- monoclinic strontium tungstate [C2/c], Rh-on-W substitution, 1/4 substitution: r2SCAN meta-GGA total spin moment per cell 1 μ_B, largest local magnetic moment (spin contribution) 0.382 μ_B
- SrSc2Te4 [P21/m], Cl substituting for Te (next to 3 Sc), 1 in 16: r2SCAN meta-GGA (remark: doubtful) total spin moment per cell 0.111 μ_B, largest local magnetic moment (spin contribution) 0.028 μ_B
- cubic TaCo₂ [Fd-3m], Hf-on-Ta substitution, 1/8 substitution: r2SCAN meta-GGA (remark: doubtful) total spin moment per cell 23.75 μ_B
- orthorhombic Li₃ClI₂ [Imm2], Te-on-I substitution, 1/10 substitution: BLYP total spin moment per cell 1 μ_B, largest local magnetic moment (spin contribution) 0.391 μ_B
- HgTe [P3221], Fe substituting for Hg, 1 in 12: DFT (PBEsol) (remark: doubtful: the moment doesn't fit the electron count, so bands are partly filled on this k-mesh) total spin moment per cell 3.889 μ_B, largest local magnetic moment (spin contribution) 3.069 μ_B
- CdZnSe2 [I-42d], Sb substituting for Se, 1 in 16: DFT (PBEsol) (remark: doubtful) total spin moment per cell 0.328 μ_B, largest local magnetic moment (spin contribution) 0.080 μ_B
- trigonal WMo₂S₃Se₃ [P3m1], Bi-on-Se substitution (site 2 of 3), 1/12 substitution: HSE06+D3(BJ) (remark: doubtful) total spin moment per cell 0.000 μ_B, largest local magnetic moment (spin contribution) 0.000 μ_B
- Hf3SnS4Se4 [P3m1], Br substituting for S (site 2 of 4), 1 in 12: vdW-DF (remark: doubtful: the moment doesn't fit the electron count, so bands are partly filled on this k-mesh) total spin moment per cell 0.534 μ_B, largest local magnetic moment (spin contribution) 0.116 μ_B
- trigonal Ba₃OS₂ [P-3m1], neutral vacant Ba site (next to 6 S), supercell of 24 atoms: PBEsol+D3(BJ) total spin moment per cell 1.95 μ_B, largest local magnetic moment (spin contribution) 0.151 μ_B
- orthorhombic RaMg₂S₃ [Immm], Bi-on-S substitution (6-fold site), 1/27 substitution: optB88-vdW total spin moment per cell 0.999 μ_B, largest local magnetic moment (spin contribution) 0.459 μ_B
- monoclinic ordered Mg₀.₇₅Zn₀.₂₅O [C2/m], neutral vacant Mg site (site 3 of 3), supercell of 32 atoms: DFT-LDA (remark: doubtful: the moment doesn't fit the electron count, so bands are partly filled on this k-mesh) total spin moment per cell 1.323 μ_B, largest local magnetic moment (spin contribution) 0.170 μ_B
- rhombohedral Rb₂KAu₃Bi₂ [R-3m], Te-on-Bi substitution, 1/8 substitution: DFT-LDA (remark: doubtful) total spin moment per cell 0.000 μ_B, largest local magnetic moment (spin contribution) 0.000 μ_B
- monoclinic K₄AuCuAs₂ [C2/m], Mg-on-Au substitution, 1/4 substitution: r2SCAN+D3(BJ) (remark: doubtful) total spin moment per cell 0.499 μ_B, largest local magnetic moment (spin contribution) 0.043 μ_B
- tetragonal FeIrO₄ [I4₁md], Ga-on-Fe substitution, 1/4 substitution: HSE06 hybrid DFT total spin moment per cell 1 μ_B, largest local magnetic moment (spin contribution) 2.264 μ_B
- beta-lithium orthotantalate [C2/c], Re-on-Ta substitution, 1/4 substitution: r2SCAN+D3(BJ)-ATM total spin moment per cell 2 μ_B
- monoclinic NiC₂N₂S₂ [C2/m], neutral vacant N site, supercell of 42 atoms: TASK total spin moment per cell 11 μ_B, largest local magnetic moment (spin contribution) 1.491 μ_B
- tetragonal ordered BaZr₀.₅Ti₀.₅N₂ [P4mm], neutral vacant Ba site (14-fold site), supercell of 32 atoms: r2SCAN meta-GGA (remark: doubtful: the moment doesn't fit the electron count, so bands are partly filled on this k-mesh) total spin moment per cell 1.302 μ_B, largest local magnetic moment (spin contribution) 0.117 μ_B
- scheelite-type scandium vanadate, Re-on-vanadium substitution, 1/8 substitution: PBEsol+SOC (remark: doubtful: the moment doesn't fit the electron count, so bands are partly filled on this k-mesh) total spin moment per cell 1.793 μ_B, largest local magnetic moment (spin contribution) 1.079 μ_B, max. abs. orbital moment on a single atom 0.104 μ_B
- rhombohedral Ni₅O₈ [R-3m], F-on-O substitution (3-fold site), 1/16 substitution: HSE06 hybrid DFT total spin moment per cell 9 μ_B, largest local magnetic moment (spin contribution) 1.741 μ_B
- tetragonal germanium disulfide [P4₂/nmc], Rh-on-Ge substitution, 1/8 substitution: rVV10 (remark: doubtful) total spin moment per cell 0.107 μ_B, largest local magnetic moment (spin contribution) 0.025 μ_B
- monoclinic ordered In₀.₂₅Al₀.₇₅P [Cm], neutral vacant In site, supercell of 48 atoms: DFT (PBEsol) (remark: doubtful: the moment doesn't fit the electron count, so bands are partly filled on this k-mesh) total spin moment per cell 1.249 μ_B, largest local magnetic moment (spin contribution) 0.231 μ_B
- monoclinic Bi₂SO₆ [C2/c], H-on-O substitution (site 1 of 3), dopant: H, 2.78%: vdW-DF-C09 total spin moment per cell 1 μ_B, largest local magnetic moment (spin contribution) 0.570 μ_B
- baddeleyite-type titanium dioxide [P2₁/c], Fe-on-Ti substitution, 1/16 substitution: LDA+U total spin moment per cell 4 μ_B, largest local magnetic moment (spin contribution) 3.712 μ_B
- monoclinic zirconium trisulfide [P2₁/m], Cu-on-S substitution (site 1 of 3), 1/24 substitution: optB88-vdW (remark: doubtful) total spin moment per cell 0.111 μ_B, largest local magnetic moment (spin contribution) 0.009 μ_B